[optB88-vdW//rev-vdW-DF2] AlBr2I on Al-terminated D0₂₃-ZrAl3(110) (remark: the same calculation in rev-vdW-DF2 missed its lab check on binding energies): harmonic free energy of adsorption at 10 Pa and 200 °C = -1.08 eV, harmonic free energy of adsorption at 10 Pa and 300 °C = -0.81 eV, harmonic free energy of adsorption at 10 Pa and 400 °C = -0.55 eV
[optB88-vdW//rev-vdW-DF2] c-C(CH3)(SiH3)CHCHCHCH adsorbed on HfSi(210) with Si termination (cell axes b < c < a) (remark: the same calculation in rev-vdW-DF2 missed its lab check on binding energies): harmonic free energy of adsorption at 10 Pa and 200 °C = -0.52 eV, harmonic free energy of adsorption at 10 Pa and 300 °C = -0.23 eV, harmonic free energy of adsorption at 10 Pa and 400 °C = 0.07 eV
[rev-vdW-DF2] Ir(C2H4)2Cp adsorbed on Ir(211) (remark: this method missed its lab check on binding energies; an adsorbate's ring lies on the surface, and has nearly left its metal; some starts fell apart, so it may be short-lived): harmonic free energy of adsorption at 10 Pa and 200 °C = -3.59 eV, harmonic free energy of adsorption at 10 Pa and 300 °C = -3.29 eV, harmonic free energy of adsorption at 10 Pa and 400 °C = -2.99 eV
[optB88-vdW//rev-vdW-DF2] CH3C(CH2)OH/NiAl(100) (Al-terminated) (remark: the same calculation in rev-vdW-DF2 missed its lab check on binding energies): harmonic free energy of adsorption at 10 Pa and 200 °C = -1.04 eV, harmonic free energy of adsorption at 10 Pa and 300 °C = -0.75 eV, harmonic free energy of adsorption at 10 Pa and 400 °C = -0.47 eV
[rev-vdW-DF2] adsorbed CH4 on Al/Ru-terminated RuAl(110) (remark: this method missed its lab check on binding energies): harmonic free energy of adsorption at 10 Pa and 200 °C = 0.65 eV, harmonic free energy of adsorption at 10 Pa and 300 °C = 0.82 eV, harmonic free energy of adsorption at 10 Pa and 400 °C = 0.98 eV
[rev-vdW-DF2] CH2CCHCHCHCCH adsorbed on Rh(100) (remark: this method missed its lab check on binding energies): harmonic free energy of adsorption at 10 Pa and 200 °C = -4.94 eV, harmonic free energy of adsorption at 10 Pa and 300 °C = -4.58 eV, harmonic free energy of adsorption at 10 Pa and 400 °C = -4.22 eV
[r²SCAN+rVV10//rev-vdW-DF2] CH3NC(CH3)NCH2 adsorbed on Al/Cu-terminated η2-CuAl(001) (axes b < c < a) (remark: the same calculation in rev-vdW-DF2 missed its lab check on binding energies): harmonic free energy of adsorption at 10 Pa and 200 °C = -2.24 eV, harmonic free energy of adsorption at 10 Pa and 300 °C = -1.92 eV, harmonic free energy of adsorption at 10 Pa and 400 °C = -1.61 eV
[r²SCAN+rVV10//rev-vdW-DF2] Al(iPr-amd)Cl2 adsorbed on Al/Co-terminated CoAl(110), iPr-amd: N,N'-diisopropylacetamidinate (remark: the same calculation in rev-vdW-DF2 missed its lab check on binding energies; the program warned about an electronic state; the slab's lower magnetic state isn't used): harmonic free energy of adsorption at 10 Pa and 300 °C = -0.05 eV, harmonic free energy of adsorption at 10 Pa and 400 °C = 0.28 eV
[rev-vdW-DF2] SiI3N(CH3)2 adsorbed on Si/Ti-terminated Ti5Si3(0001) (remark: this method missed its lab check on binding energies; the program warned about an electronic state): harmonic free energy of adsorption at 10 Pa and 200 °C = -0.44 eV, harmonic free energy of adsorption at 10 Pa and 300 °C = -0.13 eV, harmonic free energy of adsorption at 10 Pa and 400 °C = 0.18 eV
[optB88-vdW//rev-vdW-DF2] adsorbed CH2CNH on Co/Si-terminated CoSi2(110) (remark: the same calculation in rev-vdW-DF2 missed its lab check on binding energies): harmonic free energy of adsorption at 10 Pa and 200 °C = -0.98 eV, harmonic free energy of adsorption at 10 Pa and 300 °C = -0.70 eV, harmonic free energy of adsorption at 10 Pa and 400 °C = -0.41 eV
[optB88-vdW//rev-vdW-DF2] CH3Br adsorbed on Sc/Si-terminated ScSi(010) (axes c < a < b) (remark: the same calculation in rev-vdW-DF2 missed its lab check on binding energies): harmonic free energy of adsorption at 10 Pa and 200 °C = 0.31 eV, harmonic free energy of adsorption at 10 Pa and 300 °C = 0.52 eV, harmonic free energy of adsorption at 10 Pa and 400 °C = 0.74 eV
[r²SCAN+rVV10//rev-vdW-DF2] HN(CH3)2 on Al/Cu-terminated θ-CuAl2(101) (remark: the same calculation in rev-vdW-DF2 missed its lab check on binding energies): harmonic free energy of adsorption at 10 Pa and 200 °C = -0.09 eV, harmonic free energy of adsorption at 10 Pa and 300 °C = 0.15 eV, harmonic free energy of adsorption at 10 Pa and 400 °C = 0.39 eV